Computed values

Within r2SCAN, Ca2Cu3GaGe4 (P-4m2, #115) is found to have a reflection dip wavelength λ_dip of 560 nm and a dip reflectance of 46 %.